According to rSCAN, Hf₂VRu in P4/mmm (remark: not the ground state) has a net magnetic moment μ of 0.7 Bohr magnetons per atom. According to PBEsol, ordered Hf₀.₇₅Zr₀.₂₅O₂ in Amm2 (under biaxial strain of +1% in the (001) plane) has a cell volume per atom of 11 Å^3/atom. According to r2SCAN, Hf₃Cr₂C₄N in R3m (remark: doubtful) has a formation enthalpy of -0.8 eV per atom. According to r2SCAN, K₂ScInO₄ in P-6m2 has a cell volume per atom of 14 Å^3/atom.